m-ZrO2, point defect Rh_Zr, charge +2, spin 3/2, about C1 symmetry, nucleus: O with 4 Zr at 2.16 to 2.32 Å, 4.81 Å from the atom with the most spin by HSE06 (remark: a lower, rearranged state exists) => ¹⁷O Fermi contact term -1.86 MHz, ¹⁷O dipolar hyperfine coupling T (A∥ = a_iso + 2T) -1.48 MHz, quadrupolar coupling constant χ of oxygen-17 -0.75 MHz, nuclear quadrupole coupling asymmetry η 0.80, Voronoi atomic spin population ρ 0.022 electrons, l = 0 projected spin population in the atom's PAW sphere 0.001 electrons
monoclinic HfO2 (P21/c, no. 14), Sc_Hf–V_O pair, charge +2, spin 1/2, on the O site with 3 Hf at a mean 2.08 Å, about C1 symmetry, nucleus: O with 1 Sc at 2.17 Å and 2 Hf at 2.19 to 2.31 Å, with the most spin by HSE06 => ¹⁷O Fermi contact term -45.2 MHz, ¹⁷O dipolar hyperfine coupling T (A∥ = a_iso + 2T) -117 MHz, quadrupolar coupling constant χ of oxygen-17 -13.2 MHz, nuclear quadrupole coupling asymmetry η 0.14, Voronoi atomic spin population ρ 0.772 electrons, l = 0 projected spin population in the atom's PAW sphere 0.011 electrons
alpha-Al2O3 (R-3c), Y on Al's site next to Zn on Al's site, charge +2, spin 3/2, about C1 symmetry, nucleus: O with 4 Al at 1.88 to 2.04 Å, 2.45 Å from the atom with the most spin by PBEsol on HSE06 geometries (remark: the ground state is unsure) => ¹⁷O Fermi contact term -4.43 MHz, ¹⁷O dipolar hyperfine coupling T (A∥ = a_iso + 2T) -8.82 MHz, quadrupolar coupling constant χ of oxygen-17 -1.22 MHz, Voronoi atomic spin population ρ 0.165 electrons
MgO (Fm-3m), Tc on Mg's site, charge +3, spin 1, about D4h symmetry, nucleus: O with 6 Mg at 2.08 to 2.14 Å, 3.6 Å from the atom with the most spin, mean of 8 alike by DD-PBE0 on HSE06 geometries => ¹⁷O Fermi contact term -0.16 MHz, ¹⁷O dipolar hyperfine coupling T (A∥ = a_iso + 2T) 0.18 MHz, quadrupolar coupling constant χ of oxygen-17 -0.16 MHz, Voronoi atomic spin population ρ 0.000 electrons
beta-Ga2O3 (C2/m), Be on Ga's site next to Zr on Ga's site, charge +1, spin 1/2, on the Ga site with 4 O at a mean 1.84 Å and the Ga site with 6 O at a mean 2.00 Å, about C1 symmetry, nucleus: O with 1 Be at 1.87 Å and 2 Ga at 2.11 Å, with the most spin by DD-PBE0 on HSE06 geometries => ¹⁷O Fermi contact term -54.1 MHz, ¹⁷O dipolar hyperfine coupling T (A∥ = a_iso + 2T) -134 MHz, quadrupolar coupling constant χ of oxygen-17 -14.4 MHz, Voronoi atomic spin population ρ 0.921 electrons